We ran DFT-LDA on non-polar orthorhombic (Pbcn) HfO2 with N on 3.12% of the anion sites and H on 3.12% of the anion sites (stress-free, Hf32O60N2H2 cell) (remark: not checked against measurements) and found that its energy referenced to the polar Pca21 structure is 152.2 meV per formula unit. When silicon-doped monoclinic Hf0.5Zr0.5O2, S.G. P21/c, 3.12% cation-site doping, 3.12% of O sites vacant and uncompensated (stress-free, one quasi-random Zr16Hf15SiO62 cell) is calculated with GGA-PBEsol (remark: not checked against measurements), the energy referenced to the polar Pca21 structure is -34.9 meV per formula unit. We ran r2SCAN meta-GGA on tetragonal (P42/nmc) HfO2 with Ho on 6.25% of the cation sites and compensating vacancies on 1.56% of the O sites (stress-free, one quasi-random Hf30Ho2O63 cell) (remark: the same calculation in r2SCAN+rVV10 missed its lab check; the tetragonal cell has distorted in this method) and found that its energy referenced to the polar Pca21 structure is 43.2 meV per formula unit. We ran r2SCAN meta-GGA on tetragonal (P42/nmc) HfO2 with Sr on 6.25% of the cation sites and Mo on 6.25% of the cation sites (stress-free, one quasi-random Hf28Sr2Mo2O64 cell) (remark: the same calculation in r2SCAN+rVV10 missed its lab check; the tetragonal cell is distorted, and is tetragonal only on average) and found that its energy referenced to the polar Pca21 structure is -7.9 meV per formula unit. When t-Hf0.25Zr0.75O2:Sc (P42/nmc) with 12.5% Sc on the cation sublattice and 3.12% charge-compensating V_O on the O sublattice (stress-free, one quasi-random Zr21Hf7Sc4O62 cell) is calculated with GGA-PBEsol (remark: the same calculation in r2SCAN+rVV10 missed its lab check), the energy referenced to the polar Pca21 structure is -2.6 meV per formula unit. When Ba-doped antipolar orthorhombic Pbca Hf0.25Zr0.75O2 with 6.25% Ba on the cation sites and 3.12% charge-compensating O vacancies on the O sites (stress-free, one quasi-random Zr23Hf7Ba2O62 cell) is calculated with r2SCAN meta-GGA (remark: not checked against measurements), the energy referenced to the polar Pca21 structure is -21.0 meV per formula unit. We ran GGA-PBEsol on m-ZrO2 in P21/c co-substituted on the anion sublattice by N (3.12%) and H (3.12%) (stress-free, Zr32O60N2H2 cell) (remark: not checked against measurements) and found that its energy referenced to the polar Pca21 structure is -63.0 meV per formula unit. When m-HfO2 (space group P21/c) with substitutional Y at 3.12% of cation sites and H at 1.56% of anion sites (stress-free, one quasi-random Hf31YO63H cell) is calculated with r2SCAN meta-GGA (remark: not checked against measurements), the energy referenced to the polar Pca21 structure is -58.0 meV per formula unit. When Ge:Hf0.75Zr0.25O2 in the non-polar Pbcn phase, 3.12% Ge on cation sites (stress-free, one quasi-random Hf23Zr8GeO64 cell) is calculated with r²SCAN+rVV10 (remark: not checked against measurements), the energy referenced to the polar Pca21 structure is 57.4 meV per formula unit. We ran HSE06 on r²SCAN+rVV10 geometries on non-polar orthorhombic (Pbcn) Hf0.5Zr0.5O2 with N on 3.12% of the anion sites and F on 3.12% of the anion sites (stress-free, one quasi-random Hf16Zr16O60N2F2 cell) (remark: not checked against measurements) and found that its energy referenced to the polar Pca21 structure is 47.2 meV per formula unit. When HfO2 in the tetragonal P42/nmc phase with Se at an anion-site fraction of 3.12% (stress-free, Hf32O62Se2 cell) is calculated with DFT-LDA (remark: the same calculation in r2SCAN+rVV10 missed its lab check; the tetragonal cell is distorted, and is tetragonal only on average), the energy referenced to the polar Pca21 structure is 44.2 meV per formula unit. We ran GGA-PBEsol on (Ca, Ta):HfO2, antipolar orthorhombic Pbca, Ca/(all cations) = 3.12%, Ta/(all cations) = 6.25% (stress-free, one quasi-random Hf29Ta2CaO64 cell) (remark: not checked against measurements) and found that its energy referenced to the polar Pca21 structure is -16.7 meV per formula unit. When antipolar orthorhombic (Pbca) ZrO2 with Y on 12.5% of the cation sites and W on 6.25% of the cation sites (stress-free, one quasi-random Zr26Y4W2O64 cell) is calculated with GGA-PBEsol (remark: not checked against measurements), the energy referenced to the polar Pca21 structure is -5.3 meV per formula unit. We ran r2SCAN meta-GGA on non-polar orthorhombic (Pbcn) HfO2 with Sr on 3.12% of the cation sites and Mo on 3.12% of the cation sites (stress-free, one quasi-random Hf30SrMoO64 cell) (remark: not checked against measurements) and found that its energy referenced to the polar Pca21 structure is 7.1 meV per formula unit. When tetragonal (P42/nmc) Hf0.25Zr0.75O2 with Mg on 6.25% of the cation sites and compensating vacancies on 3.12% of the O sites (stress-free, one quasi-random Zr23Hf7Mg2O62 cell) is calculated with r²SCAN+rVV10 (remark: this method missed its lab check), the energy referenced to the polar Pca21 structure is -5.4 meV per formula unit. We ran GGA-PBEsol on P42/nmc La:HfO2 (6.25% La on the cation sublattice, 1.56% compensating V_O on the O sublattice, dopants filling adjacent (010) cation planes in sequence, indexed in the polar-phase cell) (stress-free, Hf30La2O63 cell) (remark: the same calculation in r2SCAN+rVV10 missed its lab check; the tetragonal cell is distorted, and is tetragonal only on average) and found that its energy referenced to the polar Pca21 structure is 25.7 meV per formula unit. We ran r²SCAN+rVV10 on antipolar orthorhombic (Pbca) HfO2 with La on 6.25% of the cation sites, compensating vacancies on 1.56% of the O sites and uncompensated vacancies on 3.12% of the O sites (stress-free, one quasi-random Hf30La2O61 cell) (remark: not checked against measurements) and found that its energy referenced to the polar Pca21 structure is -16.3 meV per formula unit. When monoclinic HfO2 (P21/c) with La on 6.25% of its metal sites, 1.56% of its O sites vacant as charge compensation and an extra 1.56% vacant without it (stress-free, one quasi-random Hf30La2O62 cell) is calculated with HSE06 on r²SCAN+rVV10 geometries (remark: not checked against measurements), the energy referenced to the polar Pca21 structure is -40.8 meV per formula unit. We ran r2SCAN meta-GGA on non-polar orthorhombic (Pbcn) HfO2 with Ba on 6.25% of the cation sites and Nb on 12.5% of the cation sites (stress-free, one quasi-random Hf26Nb4Ba2O64 cell) (remark: not checked against measurements) and found that its energy referenced to the polar Pca21 structure is -44.1 meV per formula unit. When monoclinic Hf0.5Zr0.5O2, space group P21/c, with Mg on 3.12% and W on 3.12% of cation sites (stress-free, one quasi-random Hf15Zr15MgWO64 cell) is calculated with r2SCAN meta-GGA (remark: not checked against measurements), the energy referenced to the polar Pca21 structure is -52.5 meV per formula unit. When tetragonal (P42/nmc) ZrO2 with Y on 3.12% of the cation sites and H on 1.56% of the anion sites (stress-free, one quasi-random Zr31YO63H cell) is calculated with r2SCAN meta-GGA (remark: the same calculation in r2SCAN+rVV10 missed its lab check), the energy referenced to the polar Pca21 structure is 28.5 meV per formula unit.